•N≡Si2Ga dangling bond with an added H, near the interface of Si3N4 on polar-face Al0.25Ga0.75N, a-Si3N4, 1.4 Å from interface 1 on metal-polar Al0.25Ga0.75N(0001) / r2SCAN meta-GGA (remark: one site in one model; a lower structure may be missing; the defect moves or rebonds away from this site; not checked against measurements) / H binding energy (positive if bound) relative to interstitial H 5.7 Å into amorphous Si3N4, Fermi level at the CBM of Al0.25Ga0.75N -0.86 eV